Simulation summary

Task: estimate the SevenNet-l3i5 (machine-learned potential) result for VMoNi14 [Imm2].
Answer: modulus of rigidity (Hill average) 67.41 GPa, aggregate Young's modulus Y (VRH) 183.5 GPa, largest normal-mode wavenumber at the simulation cell's Brillouin-zone center 294.2 1/cm, E_mix (ref. VNi7 and MoNi7, both P-6m2) 0.952 meV atom⁻¹, Poisson's ratio (Hill) 0.361 and longitudinal acoustic velocity (polycrystalline average) 5.839 km s⁻¹

Task: estimate the PET-OMAD-S (machine-learned potential) result for Sc5GeSe2S3 [C2/m].
Answer: modulus of rigidity (Hill average) 47.95 GPa, aggregate Young's modulus Y (VRH) 118.1 GPa, largest normal-mode wavenumber at the simulation cell's Brillouin-zone center 297.7 1/cm, E_mix (ref. Sc5GeSe5 and Sc5GeS5, both C2/m) 11.97 meV atom⁻¹, Poisson's ratio (Hill) 0.231 and longitudinal acoustic velocity (polycrystalline average) 5.741 km s⁻¹